DFT results

formula & space group & case & method & remark & result & experiment \\
\hline
BC2N & P2221 & +2% uniaxial strain along [001], other dimensions held & HSE06@PBE & - & computed direct band gap 3.519 eV & - \\
InAl3O6 & R-3 & on the lattice of GaAl3O6 & PBEsol & - & computed direct band gap 4.783 eV & - \\
B20 MnSi & P2$_1$3 & (001) plane strained biaxially by -1.5% & r²SCAN & - & density of states N(E) averaged over approximately E$_F$ ± 0.2 eV 0.563 states/eV per atom; spin polarisation in the vicinity of the Fermi level 11.81 %; highest spin moment of any atom 1.929 μB & unstrained MnSi (B20, P213): ordered moment = 0.4 μB (for Mn, approximate, low-temperature helical phase) \\
Nb$_3$Sn & Pm$\bar{3}$m & +2.4% [001]/[110] shear strain & PBEsol & - & density of states N(E) averaged over approximately E$_F$ ± 0.2 eV 0.994 states/eV per atom; elastic strain energy 2.886 meV atom⁻¹; tangential stress 2.098 GPa & - \\
ordered Ge$_{0.125}$Si$_{0.875}$ & P$\bar{4}$m2 & - & PBE0 & - & computed direct band gap 1.983 eV & - \\
α-CaF$_2$ & - & - & revTPSS & - & ΔE$_f$ -3.93 eV per atom & formation enthalpy = -290 kcal/mol, or -4.19 eV/atom (298 K) \\
ordered Sc$_{0.75}$In$_{0.25}$N & Pm$\bar{3}$m & - & HSE06 & - & computed direct band gap 1.796 eV & - \\
Sn$_2$GeC$_2$ & Imm2 & - & r²SCAN & doubtful: the cells may differ in a second way, such as a distortion that only some of them made, so their differences needn't come from the stated change & density of states N(E) averaged over approximately E$_F$ ± 0.2 eV 0.248 states/eV per atom & - \\
Li2CuCl3 & P-3m1 & at 6 GPa & PBEsol & - & mean atomic volume 14.5 Å3/atom & - \\
NiCu$_2$Al$_3$ & P4/mmm & - & PBE & doubtful: it relaxed to a cell whose proportions differ from the given one's by over 8% & mean atomic volume 12.9 Å3/atom & - \\
PF5 & P63/mmc & +6.75% shear strain between [1-100] and [0001] & rev-vdW-DF2 & - & elastic strain energy 0.516 meV atom⁻¹; tangential stress 0.180 GPa & - \\
ZrSi$_6$C$_4$Ge$_3$ & R3m & - & AM05 & doubtful & density of states N(E) averaged over approximately E$_F$ ± 0.4 eV 0.290 states/eV per atom & - \\
8H-SiC & - & - & PBEsol & - & conduction-band effective mass 0.37 m_e & SiC (phase not stated): electron mass = 0.6 m_e (mean value) \\
SrSbP & P4/nmm & (001) plane strained biaxially by +2.4% & LAK & - & mean atomic volume 31.4 Å3/atom & - \\
In$_3$V$_3$N$_8$ & P$\bar{6}$ & (0001) plane strained biaxially by -2.4%, remaining dimensions unchanged & PBE & - & elastic strain energy 12.70 meV atom⁻¹; direction-averaged in-plane stress σ$_{ip}$ (positive for tension) -5.381 GPa & - \\
HfSi4C4Sn & R3m & - & rev-vdW-DF2 & - & density of states N(E) averaged over approximately E$_F$ ± 0.2 eV 0.277 states/eV per atom & - \\
ordered Sn$_{0.125}$Si$_{0.875}$ & P$\bar{4}$3m & (001) plane strained biaxially by -0.5% & LDA & - & elastic strain energy 0.502 meV atom⁻¹; direction-averaged in-plane stress σ$_{ip}$ (positive for tension) -0.759 GPa & - \\
CdSbS$_2$Br & C2/m & - & PBEsol & - & static k value 41.9 & - \\
MnPtSn & P4$_2$/mmc & - & MACE-MPA-0 (machine-learned potential) & without LO-TO splitting & highest-frequency Γ mode without LO–TO splitting 184 cm-1 & - \\
TiSi3O8 & P3m1 & - & PBE & - & harmonic mean of the directional hole effective masses 1.464 m_e & - \\
InGaAlP$_3$ & Imm2 & (001) plane strained biaxially by +3% & PBE & - & a-axis length 4.110 Å; unit cell dimension b 4.116 Å; unit-cell edge length c 16.50 Å; mass density 3.623 g/cc; mean nearest-neighbor separation 2.449 Å; shortest Al nearest-neighbour distance 2.418 Å & - \\
ordered Sn$_{0.25}$Si$_{0.75}$ & P3 & - & HSE06@PBE & - & computed direct band gap 0.929 eV & - \\
TiNbGa2 & Pmmm & -0.75% biaxial strain in the (001) plane & revPBE & - & density of states N(E) averaged over approximately E$_F$ ± 0.2 eV 0.479 states/eV per atom; Fermi-surface average of v$_F$ 4.832 10⁵ m/s & - \\
Sn2GeSiO8 & Pm & +1.5% biaxial strain in the (001) plane, other dimensions held & GW (G0W0@PBE) & - & computed band gap 2.82 eV & - \\
Sn$_3$SiGe$_2$O$_{12}$ & P2 & - & MACE-MPA-0 (machine-learned potential) & - & mean atomic volume 17.2 Å3/atom & - \\
ordered Sn$_{0.125}$Si$_{0.375}$Ge$_{0.5}$ & P3m1 & - & LDA & - & density of states N(E) averaged over approximately E$_F$ ± 0.2 eV 0.097 states/eV per atom & - \\
PbGe & F$\bar{4}$3m & - & RPBE & - & mean atomic volume 35.6 Å3/atom & - \\
GaAlNAs & Cm & ordering with Cm symmetry, 50% of pairs unlike & PET-OMat-S (machine-learned potential) & - & energy relative to the Pm ordering -1.107 meV atom⁻¹ & - \\
wurtzite InSb & P63mc & - & PBE+D3(BJ) & - & lowest optical-branch frequency at the BZ center (negative for an imaginary mode) 20.80 cm-1 & - \\
TiSi$_7$C$_8$ & P3m1 & (0001) plane strained biaxially by -1.5% & GFN1-xTB (tight binding) & doubtful: the gap is so narrow that the bands may be inverted & conduction-band effective mass 1.78 m_e & - \\
ReMo2NbS8 & - & 2D sheet, +3% biaxial strain in its plane & HSE06 & - & VBM depth below vacuum 5.90 eV & - \\
Ga$_3$PAs$_2$ & P3m1 & ε_[1$\bar{1}$00] = -1%, uniaxial & PBEsol & - & a-axis length 3.909 Å; unit-cell edge length c 19.50 Å; mass density 4.986 g/cc; mean nearest-neighbor separation 2.394 Å; shortest Ga nearest-neighbour distance 2.365 Å; d$_{max}$ from Ga to its first coordination shell 2.458 Å & - \\